According to r2SCAN meta-GGA, triclinic BaSi7P10(01-1) surface in P1 has a surface energy σ of 0.79 J/m^2. According to r2SCAN meta-GGA, monoclinic Y4Ga2O(011) surface in P2_1/m has a surface energy σ of 1.10 J/m^2. At the DFT-LDA level, the (110) surface of ZrZn in Pm-3m shows a surface energy σ of 2.00 J/m^2. According to r2SCAN meta-GGA, tetragonal NaCu7P8N16(112) surface in I-4 (remark: may be polar) has a surface energy σ of 1.56 J/m^2. According to r2SCAN+rVV10, triclinic Sn15CH64(1-11) surface in P1 has a surface energy σ of 0.08 J/m^2. At the r2SCAN meta-GGA level, tetragonal Mg5Au4Ge(111) surface in P4/mmm (remark: perhaps lowered by a distortion) shows a surface energy σ of 0.87 J/m^2. According to r2SCAN meta-GGA, monoclinic Ta3V7Si6(111) surface in Cm has a surface energy σ of 2.57 J/m^2. At the r2SCAN meta-GGA level, the (10-11) surface of SrSc17B36 in R-3m shows a surface energy σ of 2.46 J/m^2.